HSE06 hybrid DFT run on BaMnO3 (space group P63mc, no. 186), geometry optimized at the r²SCAN+rVV10 level (remark: on the structure from r²SCAN+rVV10, of the electrons alone, at long wavelengths) finished: refractive index (RI) = 2.14, optical anisotropy Δn = 0.479
HSE06+D3 run on alpha-GeS (remark: D3 may have made this false; of the electrons alone, at long wavelengths) finished: refractive index (RI) = 3.16, optical anisotropy Δn = 0.126 [experimental value: refractive index 3.48 (at 589 nm)]
revPBE run on scheelite CaWO4 (remark: of the electrons alone, at long wavelengths) finished: refractive index (RI) = 1.90, optical anisotropy Δn = 0.0111 [experimental value: refractive index 1.92 (scheelite, at 589 nm, mean index), size of the birefringence 0.016 (scheelite, at 589 nm, natural)]
HSEsol run on wolframite-type MnMoO4 (remark: of the electrons alone, at long wavelengths) finished: refractive index (RI) = 2.36, optical anisotropy Δn = 0.231 [experimental value: MnMoO4 (C2/m): refractive index 2.11 (mean index, strongly birefringent)]